With r2SCAN meta-GGA, we obtain for Ce2PbH2 in I4/mmm a number of 5d electrons per cerium atom in filled states of 2.1, an occupied Ce 5d band center relative to the Fermi level of -2.60 eV, a number of 4f electrons per cerium atom in filled states of 1.2, an occupied Ce 4f band center relative to the Fermi level of -0.52 eV, a number of 6s electrons per lead atom in filled states of 1.5 and an occupied Pb 6s band center relative to the Fermi level of -8.39 eV.

With r2SCAN meta-GGA, we obtain for Y2Ni4ZnSn3 in P-4m2, no. 115 a number of 5s electrons per tin atom in filled states of 1.4, an occupied Sn 5s band center relative to the Fermi level of -8.02 eV, a number of 5p electrons per tin atom in filled states of 3.2 and an occupied Sn 5p band center relative to the Fermi level of -3.07 eV.

With r²SCAN+rVV10, we obtain for monoclinic sulfur hexafluoride a number of 3p electrons per sulfur atom in filled states of 1.1, a band center ε_3p − E_VBM of occupied S states of -6.67 eV, a number of 2p electrons per fluorine atom in filled states of 5.4 and a band center ε_2p − E_VBM of occupied F states of -2.34 eV.

With r2SCAN meta-GGA, we obtain for Au8In2Al3 in Cmmm a number of 3p electrons per aluminum atom in filled states of 2.4 and an occupied Al 3p band center relative to the Fermi level of -4.80 eV.

Calculations on Ti4C3Sb in P63/mmc with r2SCAN meta-GGA yield a number of 5p electrons per antimony atom in filled states of 3.5.

Calculations on RhIr5 in Cmmm, no. 65 with r2SCAN meta-GGA yield a number of 4d electrons per rhodium atom in filled states of 8.2, an occupied Rh 4d band center relative to the Fermi level of -3.45 eV, a number of 5d electrons per iridium atom in filled states of 7.8 and an occupied Ir 5d band center relative to the Fermi level of -3.95 eV.

With r2SCAN meta-GGA, we obtain for ScZn2In in Cmcm, no. 63 a number of 3d electrons per scandium atom in filled states of 2.3, an occupied Sc 3d band center relative to the Fermi level of -1.72 eV, a number of 3d electrons per zinc atom in filled states of 10, an occupied Zn 3d band center relative to the Fermi level of -7.56 eV, a number of 5s electrons per indium atom in filled states of 1.4 and an occupied In 5s band center relative to the Fermi level of -5.98 eV.

With r2SCAN meta-GGA, we obtain for Nb6VRu in I4/mmm, no. 139 a number of 4d electrons per niobium atom in filled states of 4.2, an occupied Nb 4d band center relative to the Fermi level of -1.94 eV, a number of 3d electrons per vanadium atom in filled states of 3.9, an occupied V 3d band center relative to the Fermi level of -1.29 eV, a number of 4d electrons per ruthenium atom in filled states of 7.2 and an occupied Ru 4d band center relative to the Fermi level of -2.89 eV.